First-principles data

* LiCdInSe3 (space group Cm): MACE-MPA-0 (machine-learned potential) lowest optical-branch frequency at the BZ center (negative for an imaginary mode) 42.75 1/cm
* ordered Cu4Sn0.5Ge0.5 (space group P422): LDA (VWN) (remark: doubtful: it includes the strain energy of another functional's geometry) alloy formation enthalpy from the P4/nbm parent compounds Cu4Ge and Cu4Sn 16.13 meV atom⁻¹